Simulation summary

crystal  space group  system  functional  remark  result
rhombohedral Y₈SiTe₃Se₃  No. 166  neutral antisite selenium on the tellurium sublattice, relative to the pure elements, supercell of 30 atoms  DFT (r2SCAN)  -  formation energy -0.88 eV
tetragonal Y₃Ge₂ (100)  No. 127  d_slab = 7.5 Å  DFT (r2SCAN)  -  surface energy 1.33 J/m2
monoclinic MgAgInSe₃ (010)  No. 8  d_slab = 4.2 Å  PET-OMat-S+D3(BJ) (machine-learned potential)  -  surface energy 0.44 J/m2
Ti2VMoC4  R3m  Mn substituting for V, 1 in 4  hybrid DFT (HSE06)  doubtful: it includes the strain energy of another functional's geometry  substitution energy 1.63 eV